First-principles data

Calculations on a sheet of Pb2NBr with r2SCAN meta-GGA yield an E_vac − E_VBM of 5.99 eV.